Compound; System; Method; Remark; Result
amorphous Si44N62H26 (a model of SiN:H at 20 at.% H concentration); reaction Si-H + NH3 → Si-NH2 + H2 of one molecule with one Si-H bond, at one 1.49 Å bond picked for a low product, with the attacked Si bonded to 1 H and 3 N, and the leaving H to 1 Si, at the transition state; r²SCAN+rVV10; the glass is a bond-switching model; "QTAIM charge of the attacked Si center 3.05 e; QTAIM charge of the leaving H atom -0.48 e; partial charge (Bader) on the molecule's N -1.49 e; Bader charge on the transferred H atom 0.35 e"
hydrogenated amorphous silicon carbide (SiC:H) with 42% H (modelled as Si40C44H60); reaction Si-C + NH3 → Si-NH2 + H-C of one molecule with one Si-C bond, at one 1.9 Å bond picked as typical, with the attacked Si bonded to 4 C, and the leaving C to 2 H and 2 Si at angles of 106°, 108° and 109° to the bond, in the product; r²SCAN+rVV10; the glass is a bond-switching model; "QTAIM charge of the attacked Si center 2.80 e; QTAIM charge of the leaving C atom -0.67 e; partial charge (Bader) on the molecule's N -1.58 e; Bader charge on the transferred H atom -0.01 e"